Computed values

Ca3Ag2Si4O14 [C2/c] / r²SCAN / average volume of silver atoms by Bader partitioning 13.5 Å3 / average volume of calcium atoms by Bader partitioning 12.6 Å3 / average volume of silicon atoms by Bader partitioning 2.8 Å3 / average volume of oxygen atoms by Bader partitioning 15.2 Å3